Formula & Space group & Case & Functional & Result \\
\hline
Hf2B2N & P63/mmc & - & DFT-r2SCAN & incompressibility 264 GPa \\
Bi3Nd5 & P6_3/mcm, #193 & (10-10)-oriented surface & r2SCAN+rVV10 & vacuum work function 3.60 eV \\